compound, symmetry, case, method, remark, reciprocal of the direction-averaged inverse hole effective mass [m₀]
BaO6SrZr2, No. 225, -, DFT-PBE, doubtful, 1.283
Sr2HgB2O6, R-3m, "-3% biaxial strain in the (0001) plane, other dimensions held", LAK, doubtful, 1.268
MoO6W, No. 4, "(001)-plane biaxial strain: -3%, cell clamped out of plane", DFT-PBEsol, doubtful, 1.671
Al2BaHfO6, No. 146, -, DFT-PBEsol, -, 1.231